Simulation summary

When MgZrCo in Cmcm (at 9 GPa) is calculated with r²SCAN, the electronic density of states near the Fermi level (within about 0.2 eV) is 0.641 states/eV per atom. When BaCaAuAg in Amm2 is calculated with HSE06, the electronic density of states near the Fermi level (within about 0.2 eV) is 0.569 states/eV per atom and the avg. Fermi velocity v_F is 4.871 10⁵ m/s. We ran r2SCAN+rVV10 on SrZnIn2Sn in I4mm and found that its electronic density of states near the Fermi level (within about 0.2 eV) is 0.238 states/eV per atom. When Lu2RuAgC in P4/mmm is calculated with HSE06, the electronic density of states near the Fermi level (within about 0.2 eV) is 0.338 states/eV per atom. When Hf4ZnSnN2 in P-6m2 is calculated with LDA+SOC, the electronic density of states near the Fermi level (within about 0.2 eV) is 0.350 states/eV per atom. When In4NP2As in R3m (pressurized to 6 GPa) is calculated with v2-sregTM, the electronic density of states near the Fermi level (within about 0.2 eV) is 0.070 states/eV per atom. When CdPb2Sn2Te5 in Imm2 is calculated with PBEsol, the electronic density of states near the Fermi level (within about 0.2 eV) is 0.113 states/eV per atom. We ran r²SCAN on L10 VPt (uniaxial [001] strain of +2%, laterally clamped) and found that its electronic density of states near the Fermi level (within about 0.2 eV) is 0.644 states/eV per atom, its avg. Fermi velocity v_F is 4.858 10⁵ m/s, its E_strain is 7.760 meV atom⁻¹ and its stress along the uniaxial loading direction (positive for tension) is 8.657 GPa. When Co3Al2Ge2 in Immm is calculated with PBEsol, the electronic density of states near the Fermi level (within about 0.2 eV) is 0.473 states/eV per atom, the arithmetic mean of the Voigt and Reuss shear moduli is 91.31 GPa, the E_VRH is 231.5 GPa, the Poisson's ratio (Voigt–Reuss–Hill average) is 0.268, the longitudinal wave velocity of the polycrystalline aggregate is 6.389 km s⁻¹ and the polycrystalline transverse sound velocity is 3.598 km s⁻¹. We ran vdW-DF-cx on Sn2CuIn in P4/mmm (on the lattice of Ag2CuIn) and found that its electronic density of states near the Fermi level (within about 0.2 eV) is 0.359 states/eV per atom. We ran HISS on MgTaN2 in R-3m and found that its electronic density of states near the Fermi level (within about 0.2 eV) is 0.204 states/eV per atom and its avg. Fermi velocity v_F is 8.354 10⁵ m/s. When TaAg2In in F-43m is calculated with HSE06, the electronic density of states near the Fermi level (within about 0.2 eV) is 0.512 states/eV per atom and the avg. Fermi velocity v_F is 4.331 10⁵ m/s. We ran r2SCAN+SOC on PtNi2Al3 in P4/mmm and found that its electronic density of states near the Fermi level (within about 0.2 eV) is 0.371 states/eV per atom. We ran r2SCAN+rVV10 on NiCuIn4 in I422 (remark: doubtful) and found that its electronic density of states near the Fermi level (within about 0.2 eV) is 0.426 states/eV per atom. When Ta3WAs4 in C2 is calculated with BEEF-vdW, the electronic density of states near the Fermi level (within about 0.2 eV) is 0.443 states/eV per atom. We ran HSE06 on MoAu3 in R-3m (on the lattice of MoPd3) and found that its electronic density of states near the Fermi level (within about 0.2 eV) is 0.483 states/eV per atom and its avg. Fermi velocity v_F is 6.904 10⁵ m/s. We ran r²SCAN on La2AlPb in Amm2 and found that its electronic density of states near the Fermi level (within about 0.2 eV) is 0.951 states/eV per atom and its avg. Fermi velocity v_F is 2.346 10⁵ m/s. We ran PBEsol on VMn3Sn2C2 in P3m1 and found that its electronic density of states near the Fermi level (within about 0.2 eV) is 0.612 states/eV per atom, its spin polarisation in the vicinity of the Fermi level is -34.13 %, its arithmetic mean of the Voigt and Reuss shear moduli is 80.55 GPa, its E_VRH is 207.7 GPa, its elastic tensor component C11 is 273.1 GPa and its elastic tensor component C12 is 119.4 GPa. When C15 NbCr2 (uniaxial strain ∥ [001]: +0.8%) is calculated with r²SCAN, the electronic density of states near the Fermi level (within about 0.2 eV) is 0.997 states/eV per atom, the E_strain is 0.387 meV atom⁻¹ and the stress along the uniaxial loading direction (positive for tension) is 1.195 GPa. When MgAg3B in P63/mmc is calculated with PBEsol, the electronic density of states near the Fermi level (within about 0.2 eV) is 0.165 states/eV per atom, the arithmetic mean of the Voigt and Reuss shear moduli is 45.82 GPa, the E_VRH is 120.7 GPa, the elastic tensor component C11 is 164.2 GPa, the elastic tensor component C12 is 78.51 GPa and the elastic tensor component C13 is 90.04 GPa. We ran LDA on Sc4SbTe4 in C2/m (uniaxial strain ∥ [001]: -2%) and found that its electronic density of states near the Fermi level (within about 0.2 eV) is 0.314 states/eV per atom, its E_strain is 2.230 meV atom⁻¹ and its stress along the uniaxial loading direction (positive for tension) is -1.407 GPa. We ran r²SCAN on Ca2HfZrSbP3 in Pm ((001) in-plane biaxial strain of +1%, no out-of-plane cell relaxation) and found that its electronic density of states near the Fermi level (within about 0.2 eV) is 0.133 states/eV per atom, its E_strain is 2.509 meV atom⁻¹ and its mean in-plane stress (negative in compression) is 1.736 GPa. When Ti2Al in P63/mmc is calculated with r2SCAN+D3(BJ), the electronic density of states near the Fermi level (within about 0.2 eV) is 1.009 states/eV per atom. We ran r2SCAN+rVV10 on Au5Ni in P4/mmm and found that its electronic density of states near the Fermi level (within about 0.2 eV) is 0.420 states/eV per atom.